Calculated properties

## amorphous organosilicate dielectric (SiCOH) averaging 0.33 methyl groups per silicon atom (simulated as Si30C10O55H30), reaction Si-O + HBr → Si-Br + H-O of one molecule with one Si-O bond, one representative site, d(Si–O) = 1.63 Å, ∠Si–O–Si = 144°, attacked Si bound to 3 O + 1 C, leaving O to 2 Si
PBE0-D3(BJ) on r²SCAN+rVV10 geometries results
remark: the glass is a bond-switching model; the attacked bond doesn't fully break; a higher saddle may lie on the way
calculated Eg(Γ) at the transition state: 5.82 eV

## amorphous Ga-Zn-O with Ga:Zn = 1:5, O atom (neighbours Ga at 1.85 Å (which has 4 O), Ga at 1.89 Å (4 O), Zn at 2.13 Å (2 O), Zn at 2.20 Å (5 O); 3.36 Å from the defect) at an O vacancy holding one H (charge -1; as H on metal; the missing O was bonded to 1 Ga and 3 Zn; nearest metals Zn at 1.6 Å, Zn at 2.2 Å, Zn at 2.2 Å, Ga at 2.3 Å and Zn at 3.3 Å)
HSE06 on r²SCAN geometries results
remark: such values missed their lab check; a learned potential made the glass; it may ionize in a larger cell; metals trap two of the electrons, and in HSE06 such forms are almost never as stable as charge +1; the sign means little, as η is near 1
¹⁷O C_Q: 4.38 MHz
ηQ: 0.96

## Si3H8* → SiH3SiHSiH3* + H* on Br-precovered, Si-terminated TaSi2(10-12) (7.9 Br/nm²), periodic surface cell of 1.53 square nanometres
rev-vdW-DF2 results
remark: this method missed its lab check on clean surfaces' barriers; the surface itself rearranges; an adsorbed state may be short-lived; it may split as it lands; the layer has a lower arrangement that the search missed; the layer rearranges into a higher form than its reference, and a lower one may exist; may include a further rebuilding of the surface; only an estimate, as no saddle converged
energy barrier for the surface reaction from the adsorbed initial state: 1.82 eV

## bare W2N(001) crystallizing in the tetragonal β-Mo2N type, ordered monolayer of the carboxylic acid C19H38O2 (R-COOH → RCOO* + ½ H2, R = octadecyl), 5.46 molecules/nm², 1 per cell
rev-vdW-DF2 results
remark: not checked against measurements
substrate work function before coating: 4.23 eV

## substitutional Ge on the W site in amorphous W39Si23N38, sample mean, one value per site
RPBE on r²SCAN geometries results
remark: not checked against measurements; a learned potential made the glass
E_sub (vs. bulk Ge and bulk W): 0.74 eV

## amorphous HfO2 between Ti3AlC(001) electrodes, Ti vacancy (in the electrode's outer plane; nearest its centre are C at 2.1 Å, O at 2.2 Å and Ti at 2.8 Å) in a stack
PBEsol on r²SCAN geometries results
remark: atoms' shifts narrowly missed their lab check; one small model of the interface; the stack's own moments are left out
mean defect-induced chemical shift of the aluminum 2p binding energy (initial state, 2 atoms at 3.1 Å from the defect centre): -0.09 eV
initial-state Hf 4f XPS shift produced by the defect at a single atomic site 3.4 Å from its center: -0.27 eV
initial-state O 1s XPS shift produced by the defect at a single atomic site 3.4 Å from its center: 0.00 eV
initial-state Hf 4f XPS shift produced by the defect at a single atomic site 3.5 Å from its center: -0.28 eV
initial-state O 1s XPS shift produced by the defect at a single atomic site 3.6 Å from its center: 0.09 eV
initial-state Ti 2p XPS shift produced by the defect at a single atomic site 3.7 Å from its center: 0.02 eV

## hexagonal GeO2, Al at the Ge position (Al(Ge)), charge 0, spin 1/2, about C1 symmetry, nucleus: Ge with 4 O at 1.72 to 1.75 Å, 3.97 Å from the atom with the most spin
PBEsol on HSE06 geometries results
remark: HSE06, which gave the structure, may spread the hole too far
germanium-73 quadrupole coupling constant (QCC): 14.6 MHz
net spin within the atom's Voronoi cell: -0.001 electrons

## the second transition state in the aqueous cleavage of the Si-H bond of Si(SiH3)(OH)2-H (a cluster model of silicon) by HF2⁻ with NH4⁺, 3 further explicit waters, etchant at 1 mol/L, its parts already together, associative path; at this point: Si-H breaks and 2 H transfers
ωB97M-V/SMD//B3LYP-D4 results
WBI(Si–H_leaving): 0.35
charge of the central Si in Knizia's intrinsic atomic orbital scheme: 1.44 e
IAO atomic charge on the departing H atom: -0.29 e

## gaseous SO, name: sulfur monoxide
binary-encounter-Bethe (BEB) theory on G0W0 levels//ωB97X-D3(BJ) results
remark: not checked against measurements
σ_ion (total, electron impact, 12 eV): 0.154 Å²
σ_ion (total, electron impact, 15 eV): 0.512 Å²
σ_ion (total, electron impact, 20 eV): 1.46 Å²
σ_ion (total, electron impact, 30 eV): 2.96 Å²
σ_ion (total, electron impact, 50 eV): 4.29 Å²
σ_ion (total, electron impact, 70 eV): 4.65 Å²

## bare (110) facet of GaP, etch step (*P)2(*PH)GaBr → the surface without it + GaBr(g) (GaBr leaving; once the site has reacted with 1 HBr), in-plane supercell area: 1.25 nm2
rev-vdW-DF2//r²SCAN+rVV10 results
remark: not checked against measurements
energy change of reaction through to fully separated products: 2.55 eV
E_des of the gaseous product: 1.01 eV

## zinc-blende InP (No. 216), Se at the P position next to C at the P position (Se(P)–C(P)), charge 0, Cs symmetry, local vibrational mode: the highest of 3, mainly a stretch of In-C
HSE06 at r²SCAN's lattice results
harmonic mode frequency ω (64-site supercell, Brillouin zone sampled at one point): 556 cm^-1

## amorphous In-Ga-Zn-O (In:Ga:Zn = 2:3:1), In atom (with a share of the trapped electrons; neighbours O at 2.12, 2.25, 2.26 and 2.37 Å; nearest metal Ga at 2.51 Å; 3.59 Å from the defect) at interstitial H (charge -1; as a hydroxyl; nearest metals Zn at 2.3 Å, Zn at 2.4 Å, In at 2.6 Å, Ga at 2.6 Å and Ga at 2.7 Å)
HSE06 ΔSCF on r²SCAN geometries results
remark: not checked against measurements; a learned potential made the glass; metals trap two of the electrons, and in HSE06 such forms are almost never as stable as charge +1; includes a lasting rearrangement of the glass; without the cell's charged background, about 0.2 eV higher per unit of positive charge
In 3d binding energy relative to the average for indium in the defect-free film: -0.39 eV

## amorphous In-Zn-O with In:Zn = 1:5, O atom (bonded to 1 In and 2 Zn; to 1 In and 3 Zn without the defect; 3.17 Å from the defect) at interstitial H (charge -1; as H on metal; nearest metals Zn at 1.7 Å, Zn at 1.7 Å, Zn at 1.9 Å, Zn at 3.1 Å and Zn at 3.2 Å)
r2SCAN meta-GGA results
remark: not checked against measurements; a learned potential made the glass; usually not the lowest form at this charge; without the cell's charged background, about 0.2 eV higher per unit of positive charge; with the core hole its sign may differ
ΔEB(O 1s, initial state) with respect to the pristine-film O average: 0.15 eV
initial-state ΔBE(O 1s) vs. the same atom without the defect: 0.01 eV

## wurtzite ZnO (P63mc), Sn on Zn's site, net spin 0 μB at charge +2 and 1 μB at charge +1
HISS results
mass-weighted displacement ΔQ between charge states +2 and +1: 1.26 amu^½ Å
maximum ionic displacement between the +2 and +1 charge states: 0.12 angstrom

## SiH3SiHSiH3 adsorbed on (111)-oriented, Ni/Si-terminated NiSi after predeposition of 7.8 Ni atoms per nm², periodic surface cell of 1.16 square nanometres
RPBE//rev-vdW-DF2 results
remark: the same calculation in rev-vdW-DF2 missed its lab check on clean surfaces; an adsorbed state may be short-lived
E_f (vs. SiH4(g), H2(g)): -1.95 eV
weakening of adsorption relative to the clean surface (positive if weaker): -1.64 eV

## beta-Ga2O3 (No. 12), Ga vacancy next to Ca at the Ga position (V(Ga)–Ca(Ga)), Ga sites with 4 O ligands, mean bond length 1.84 Å, and 4 O ligands, mean bond length 1.84 Å, net spin moment 4 μB when the charge is +2 and 3 μB when it is +1, metastable geometry at charge +1
HSE06 hybrid DFT results
remark: it has rearranged away from the named sites; one charge is never the lowest (negative U); the same atoms are lower as another defect; the spin is unsure; such values missed their lab check
effective phonon energy at charge +2, +2/+1 configuration coordinate: 34 meV
lattice relaxation energy in charge state +1, starting from the relaxed structure of charge state +2: 1.27 eV
mean number of phonons emitted (Huang–Rhys factor) on relaxing in charge state +1 from the charge +2 geometry: 29
effective phonon energy at charge +1, +2/+1 configuration coordinate: 38 meV